Boltzmann transport at a constant relaxation time (r2SCAN's bands fitted to HSE06's, with spin-orbit coupling) gives Sn3As4 in P-43m (temperature: 900, bands: hse06) a Seebeck coefficient S at 900 K and zero doping of -220 μV/K.

Boltzmann transport at a constant relaxation time (r2SCAN's bands fitted to HSE06's, with spin-orbit coupling) predicts that ordered PtSn0.5Si0.5Se in R3 (temperature: 900, bands: hse06) has a Seebeck coefficient S at 900 K and zero doping of 353 μV/K.